monoclinic Ta₂Nb₂C₅ in Cm, No. 8, -2.4% (001) biaxial strain
functional: DFT (r2SCAN)
longest distance from C to its first shell of neighbours: 2.355 Å
strain normal to the (001) plane: 1.638 %

carbon dioxide phase III, at p = 6 GPa
functional: HSE06+D3
longest distance from C to its first shell of neighbours: 1.159 Å
change in volume: -26.51 %

C18H12N4 in P-1, at 0.5 GPa
functional: r2SCAN+D3(BJ)
longest distance from C to its first shell of neighbours: 1.440 Å
change in volume: -4.035 %

Mo2C in Pbcn
functional: DFT (r2SCAN)
longest distance from C to its first shell of neighbours: 2.128 Å

monoclinic C₈H₈Br₄ in P2₁/c, No. 14, at p = 2 GPa
functional: r2SCAN+D3(BJ)
longest distance from C to its first shell of neighbours: 1.495 Å
change in volume: -10.67 %

monoclinic C₁₂H₁₂S₄ in P2₁/c, No. 14, at p = 0.5 GPa
functional: r2SCAN+D3(BJ)
longest distance from C to its first shell of neighbours: 1.492 Å
change in volume: -3.250 %

CH3Cl3Sn in Pnma, at 4 GPa
functional: r2SCAN+D3(BJ)
longest distance from C to its first shell of neighbours: 1.082 Å
change in volume: -20.55 %

triclinic C₄H₉NO₂Se in P1̄, No. 2, at p = 6 GPa
functional: r2SCAN+D3(BJ)
longest distance from C to its first shell of neighbours: 1.256 Å
change in volume: -17.09 %

C18H16N2O4 in P-1, -2% biaxial strain in the (100) plane
functional: HSE06+D3
longest distance from C to its first shell of neighbours: 1.474 Å

alpha-carbon tetrafluoride in C2/c, No. 15, at p = 0.5 GPa
functional: HSE06+D3
longest distance from C to its first shell of neighbours: 1.325 Å
change in volume: -5.622 %

triclinic Sn₄Ge₁₀SiC in P1, No. 1, -0.75% (001) biaxial strain
functional: DFT (r2SCAN)
longest distance from C to its first shell of neighbours: 2.268 Å
strain normal to the (001) plane: 0.514 %

C8H10N2O6 in P1
functional: HSE06+D3
longest distance from C to its first shell of neighbours: 1.320 Å

C10H4N4S4 in P21/c, at 6 GPa
functional: HSE06+D3
longest distance from C to its first shell of neighbours: 1.429 Å
change in volume: -22.01 %

monoclinic C₂₂H₁₂S₂ in P2₁, No. 4, at p = 2 GPa
functional: r2SCAN+D3(BJ)
longest distance from C to its first shell of neighbours: 1.436 Å
change in volume: -10.98 %

triclinic C₁₀H₁₆N₂O₂ in P1̄, No. 2
functional: r2SCAN+D3(BJ)
longest distance from C to its first shell of neighbours: 1.398 Å

orthorhombic Mn₂C in Pnnm, No. 58, +1.6% axial strain in the [010] direction
functional: DFT-PBEsol
longest distance from C to its first shell of neighbours: 1.942 Å
mean transverse strain: -0.439 %

orthorhombic C₄H₁₂Si in Pnma, No. 62, at p = 6 GPa
functional: HSE06+D3
longest distance from C to its first shell of neighbours: 1.086 Å
change in volume: -26.59 %

C5H5NTe3 in P-1, -1.2% biaxial strain in the (001) plane
functional: r2SCAN+D3(BJ)
longest distance from C to its first shell of neighbours: 1.485 Å
strain normal to the (001) plane: 0.711 %

triclinic C₁₆H₁₀HgN₄O₂ in P1̄, No. 2, at p = 3 GPa
functional: r2SCAN+D3(BJ)
longest distance from C to its first shell of neighbours: 1.450 Å
change in volume: -11.88 %

orthorhombic V₃GaC in Cmcm, No. 63, at p = 3 GPa
functional: DFT (r2SCAN)
longest distance from C to its first shell of neighbours: 2.019 Å
change in volume: -1.510 %

triclinic C₁₈H₁₂F₄ in P1̄, No. 2, +2% axial strain in the [010] direction
functional: HSE06+D3
longest distance from C to its first shell of neighbours: 1.449 Å
mean transverse strain: -0.878 %

monoclinic C₅H₈F₄N₂O in C2/c, No. 15, at p = 1.5 GPa
functional: r2SCAN+D3(BJ)
longest distance from C to its first shell of neighbours: 1.540 Å
change in volume: -7.881 %

monoclinic C₂H₈N₂ in P2₁/c, No. 14, at p = 1 GPa
functional: HSE06+D3
longest distance from C to its first shell of neighbours: 1.094 Å
change in volume: -6.325 %

C6H6S6 in P21/c, +1.6% uniaxial strain along [010]
functional: HSE06+D3
longest distance from C to its first shell of neighbours: 1.097 Å
mean transverse strain: -0.270 %

Co2C in Pnnm, -1.6% uniaxial strain along [001]
functional: DFT (r2SCAN)
longest distance from C to its first shell of neighbours: 1.892 Å
mean transverse strain: 0.522 %

triclinic C₆H₇FO₃ in P1, No. 1, at p = 2 GPa
functional: HSE06+D3
longest distance from C to its first shell of neighbours: 1.088 Å
change in volume: -9.217 %

orthorhombic Si₂CGe in Pmc2₁, No. 26, -1% (100) biaxial strain
functional: DFT (r2SCAN)
longest distance from C to its first shell of neighbours: 1.990 Å
strain normal to the (100) plane: 0.423 %

triclinic C₁₂H₄P₂Se₂ in P1̄, No. 2
functional: HSE06+D3
longest distance from C to its first shell of neighbours: 1.543 Å

triclinic C₁₆H₂Br₂F₁₀N₄ in P1̄, No. 2
functional: HSE06+D3
longest distance from C to its first shell of neighbours: 1.550 Å

triclinic C₁₂H₄F₄Cl₂Se₂ in P1̄, No. 2, -1% axial strain in the [010] direction
functional: HSE06+D3
longest distance from C to its first shell of neighbours: 1.392 Å
mean transverse strain: 0.485 %

C4H6Cl10Ge4 in P-1, -0.5% uniaxial strain along [010]
functional: HSE06+D3
longest distance from C to its first shell of neighbours: 1.097 Å
mean transverse strain: -0.141 %

WMoC in Pca21, -1.6% uniaxial strain along [001]
functional: DFT (r2SCAN)
longest distance from C to its first shell of neighbours: 2.130 Å
mean transverse strain: 0.486 %